Simulation summary

Formula & Space group & Case & Functional & Remark & E$_{surf}$ [J m-2] \\
\hline
hexagonal Y$_3$Ir$_2$AgIn$_3$(10-10) surface & P-62m & 6.6 Å film & DFT-r2SCAN & - & 1.38 \\
monoclinic Nb$_2$WMo$_8$(110) surface & C2/m & 9.3 Å film & MACE-MPA-0 (machine-learned potential) & - & 3.18 \\
CaPtH4 & Immm & (110) surface, 12.0 Å film & r²SCAN+rVV10+SOC & - & 0.50 \\
tetragonal BaSrCa$_2$Sb$_2$O(100) surface & I4mm & 9.6 Å film & DFT-PBEsol & - & 0.86 \\
tetragonal TiNb$_2$(001) surface & I4/mmm & 9.6 Å film & DFT-HSE06 & doubtful: it includes the strain energy of another functional's geometry & 2.48 \\
rhombohedral Cr$_3$N$_2$(0001) surface & R-3c & 4.7 Å film & DFT-HSE06 & doubtful: it includes the strain energy of another functional's geometry & 1.83 \\
orthorhombic Zn$_2$NI(001) surface & Pnma & 11.8 Å film & PET-OMat-S (machine-learned potential) & - & 0.61 \\
tetragonal SrZnAsF(100) surface & P4/nmm & 4.1 Å film & DFT-r2SCAN & - & 0.69 \\
Rh3Pd & P4/mmm & (110) surface, 7.6 Å film & DFT-HSE06 & doubtful: it includes the strain energy of another functional's geometry & 2.39 \\
NaAlH4 & I41/a & (101) surface, 4.5 Å film & DFT (LDA) & doubtful: it includes the strain energy of another functional's geometry & 0.28 \\
orthorhombic Ir$_6$NiGa$_5$(001) surface & Immm & 12.7 Å film & DFT-r2SCAN & doubtful & 1.48 \\
hexagonal RhAl$_3$(0001) surface & P6$_3$/mmc & 15.5 Å film & DFT-r2SCAN & - & 1.52 \\